Simulation summary

Task: estimate the r2SCAN molecular dynamics result for the recoil ejection of P from the surface of bare GaP(110) slab (kick along the outward normal to the P atom, which has 3 P-Ga bonds to the surface and lies 0.01 Å below the highest atom, 1.25 nm² cell at 0 K) (remark: not checked against measurements; from the kinematics of one elastic head-on hit from behind, so not a sputtering threshold).
Answer: minimum He ion energy to give the threshold recoil 19.1 eV, minimum Ne ion energy to give the threshold recoil 8.09 eV, minimum Ar ion energy to give the threshold recoil 7.86 eV, minimum Kr ion energy to give the threshold recoil 9.81 eV, minimum Xe ion energy to give the threshold recoil 12.5 eV and minimum electron energy to give the threshold recoil 99.5 keV